Ca3In2Sn (Cmmm); PET-MAD-S 1.6 (machine-learned potential) (remark: without LO-TO splitting); highest Γ-point phonon frequency 195 cm⁻¹